Simulation summary

Calculations on monoclinic (P21/c) Hf0.5Zr0.5O2 with La on 6.25% and Y on 6.25% of cation sites and compensating vacancies on 3.12% of O sites (zero pressure, one Hf14Zr14La2Y2O62 SQS) with DFT-LDA (remark: not checked against measurements) yield a mean electronic dielectric constant of 5.05.

Calculations on tetragonal P42/nmc HfO2 with Sn substituting 6.25% of the cations (in-plane cell vectors of the polar phase's (001) plane scaled by 0% biaxial strain, own orientation of lowest energy, one special quasi-random Hf30Sn2O64 cell) with DFT (PBEsol) (remark: not checked against measurements; the tetragonal cell is distorted, and is tetragonal only on average) yield a mean electronic dielectric constant of 5.10.

Calculations on ZrO2:(Sr,W) in the polar Pca2₁ phase, on 6.25% and 6.25% of cation sites respectively (zero pressure, one Zr28Sr2W2O64 SQS) with DFT (PBEsol) (remark: not checked against measurements) yield a mean electronic dielectric constant of 5.57.

With HSE06 hybrid DFT, we obtain for tetragonal (P42/nmc) HfO2 with Ho on 6.25% of the cation sites and compensating vacancies on 1.56% of the O sites (stress-free, one quasi-random Hf30Ho2O63 cell) (remark: not checked against measurements; the tetragonal cell is distorted, and is tetragonal only on average) a mean electronic dielectric constant of 4.39.

With DFT (PBEsol), we obtain for Mg/Ta co-doped tetragonal ZrO2 (P42/nmc) with 6.25% Mg and 12.5% Ta on the cation sites (zero pressure, one Zr26Ta4Mg2O64 SQS) (remark: not checked against measurements) a mean electronic dielectric constant of 5.53.

Calculations on ZrO2:(Ca,Nb) in the polar Pca2₁ phase, on 6.25% and 12.5% of cation sites respectively (zero pressure, one Zr26Nb4Ca2O64 SQS) with r2SCAN+rVV10 (remark: not checked against measurements) yield a mean electronic dielectric constant of 5.15.

Calculations on monoclinic (P21/c) Hf0.5Zr0.5O2 with Gd on 6.25% of the cation sites, Ti on 3.12% of the cation sites and compensating vacancies on 1.56% of the O sites (stress-free, one quasi-random Zr15Hf14Gd2TiO63 cell) with DFT-LDA (remark: not checked against measurements) yield a mean electronic dielectric constant of 5.13.

With DFT (PBEsol), we obtain for La/V co-doped tetragonal ZrO2 (P42/nmc) with 3.12% La and 3.12% V on the cation sites (zero pressure, one Zr30LaVO64 SQS) (remark: not checked against measurements) a mean electronic dielectric constant of 5.61.

Calculations on monoclinic (P21/c) ZrO2 with Sc on 6.25% of the cation sites and Cl on 3.12% of the anion sites (stress-free, one quasi-random Zr30Sc2O62Cl2 cell) with r2SCAN+rVV10 (remark: not checked against measurements) yield a mean electronic dielectric constant of 4.96.

With DFT-LDA, we obtain for polar orthorhombic (Pca21) ZrO2 with Sc on 3.12% of the cation sites and H on 1.56% of the anion sites (zero pressure, one Zr31ScO63H SQS) (remark: not checked against measurements) a mean electronic dielectric constant of 5.50.

With r2SCAN+rVV10, we obtain for monoclinic (P21/c) Hf0.5Zr0.5O2 with Ba on 3.12% of the cation sites and Ta on 6.25% of the cation sites (stress-free, one quasi-random Zr15Hf14Ta2BaO64 cell) (remark: not checked against measurements) a mean electronic dielectric constant of 4.81.

With DFT (PBEsol), we obtain for HfO2:(La,W) in the polar Pca2₁ phase, on 6.25% and 3.12% of cation sites respectively (zero pressure, one Hf29La2WO64 SQS) (remark: not checked against measurements) a mean electronic dielectric constant of 5.22.

With DFT-LDA, we obtain for polar orthorhombic (Pca21) HfO2 with La on 3.12% of the cation sites, Y on 3.12% of the cation sites and compensating vacancies on 1.56% of the O sites (stress-free, one quasi-random Hf30LaYO63 cell) (remark: not checked against measurements) a mean electronic dielectric constant of 5.12.

Calculations on tetragonal (P42/nmc) ZrO2 with Y on 6.25% of the cation sites and V on 6.25% of the cation sites (stress-free, one quasi-random Zr28Y2V2O64 cell) with HSE06 hybrid DFT (remark: not checked against measurements; the tetragonal cell is distorted, and is tetragonal only on average) yield a mean electronic dielectric constant of 4.71.

Calculations on monoclinic (P21/c) Hf0.75Zr0.25O2 with Ca on 6.25% of the cation sites and compensating vacancies on 3.12% of the O sites (stress-free, one quasi-random Hf23Zr7Ca2O62 cell) with DFT-LDA (remark: not checked against measurements) yield a mean electronic dielectric constant of 4.92.

Calculations on monoclinic Hf0.5Zr0.5O2, space group P21/c, with Si on 6.25% and Ce on 6.25% of cation sites (zero pressure, one Hf14Zr14Si2Ce2O64 SQS) with r2SCAN+rVV10 (remark: not checked against measurements; the monoclinic phase is strongly distorted) yield a mean electronic dielectric constant of 4.73.